With r2SCAN+rVV10, we obtain for Cs2PtF4Cl2 in I4/mmm a computed energy band gap of 2.50 eV. Calculations on Ti3WCo2 in P4/mmm with r2SCAN yield a computed energy band gap of 0.00 eV. Calculations on a (0001) thin film of MnIr2Al4 (~13 Å thick, indexed on the ordered crystal's axes) with HSE03 yield a computed energy band gap of 0.00 eV. With SG4, we obtain for ScMn2C2 in Fddd a computed energy band gap of 0.00 eV. Calculations on a FeNi5Ga2(100) slab in I4/mmm (3.7 Å thick film) with HSE06 yield a computed energy band gap of 0.00 eV. With OFR2, we obtain for Y4Ir2Pd in R-3m a computed energy band gap of 0.00 eV. With HSE12s, we obtain for Hf3S4SeTe in Cm a computed energy band gap of 0.61 eV. With optB88-vdW, we obtain for TaRhNi4 in F-43m a computed energy band gap of 0.00 eV. With rev-vdW-DF2, we obtain for a nanosheet of HfSSe in C2/c (2L) a computed energy band gap of 0.73 eV. With HSE06+D3, we obtain for a nanosheet of TeS2 in C2 (2L) a computed energy band gap of 2.55 eV. With HSE06, we obtain for the (101) surface of PtIn2 in I4/mcm (4.2 Å film) a computed energy band gap of 0.00 eV. Calculations on ThCr2Si2-type RbCo2Se2 with HSE03 yield a computed energy band gap of 0.00 eV. Calculations on the (010) surface of CdZn3S3Te in Cm (7.9 Å film) with HSE12s yield a computed energy band gap of 2.98 eV. Calculations on a KTe(11-20) slab in P63/mmc (5.6 Å thick film) with PBEsol yield a computed energy band gap of 0.91 eV. Calculations on InGa2Sc3N6 in Amm2 with GW (G0W0 from r2SCAN) yield a computed energy band gap of 1.23 eV. Calculations on a VPd5(010) slab in Cmmm (22.8 Å thick film) with MS-PBEl yield a computed energy band gap of 0.00 eV. With PBEsol+SOC, we obtain for a Co2PtSi2(100) slab in P4/mbm (9.9 Å thick film) a computed energy band gap of 0.00 eV. With HSE06, we obtain for FrLiZnSe2 in I-4m2 a computed energy band gap of 2.85 eV. With HSE06, we obtain for a Nb2Cu3Al(10-10) slab in P63/mmc (8.5 Å thick film) a computed energy band gap of 0.00 eV. With r2SCAN+D3(BJ), we obtain for the (10-10) surface of In5AlAs6 in P31m (19.1 Å film) a computed energy band gap of 1.02 eV. Calculations on the (100) surface of WGe2 in Pnma (9.5 Å film) with PBEsol yield a computed energy band gap of 0.00 eV. Calculations on a CdHg4Se3Te2(100) slab in Imm2 (6.7 Å thick film) with PBEsol yield a computed energy band gap of 0.56 eV. Calculations on a Mg4Au5Al(101) slab in P4/mmm (12.7 Å thick film) with HISS yield a computed energy band gap of 0.00 eV. With HSE06, we obtain for a LaPtGe3(100) slab in I4mm (9.0 Å thick film) a computed energy band gap of 0.00 eV. Calculations on Ti5Mo3 in Pmm2 with PBEsol yield a computed energy band gap of 0.00 eV. Experimentally, Ti0.625Mo0.375 (alloy, bcc, Im-3m) has a band gap of 0 eV (a metal, no gap). With HSE06+D3(BJ), we obtain for a nanosheet of NbFeSe2 in P21/c (1L) a computed energy band gap of 0.00 eV. Calculations on a Ca2Pd2Au3(001) slab in C2/m (19.2 Å thick film) with r2SCAN+SOC yield a computed energy band gap of 0.00 eV. With r2SCANh, we obtain for Cu2AlInO4 in P2/m a computed energy band gap of 2.23 eV. Calculations on a Ti3MoIr(001) slab in Cmcm (8.8 Å thick film) with PBEsol yield a computed energy band gap of 0.00 eV. With HSE12s, we obtain for LiBa4B3N6 in Im-3m a computed energy band gap of 3.29 eV. Calculations on the (100) surface of AgCu2PSe4 in I-42m (8.6 Å film) with HSE06 yield a computed energy band gap of 1.57 eV. With HISS, we obtain for a BeZnGe2As4(100) slab in I-4 (8.3 Å thick film) a computed energy band gap of 1.11 eV.